trigonal Co₄Ru₃Ge₂Si₂ (P3m1) by PBEsol => lattice constant a 3.930 Å, lattice constant c 10.39 Å
pyrite-type PdSe₂, Ni_{Pd} defect, 1/8 substitution by r²SCAN => lattice constant a 6.199 Å, mean distance from the doped site to its 6 nearest neighbours 2.493 Å, change in volume per atom -1.835 %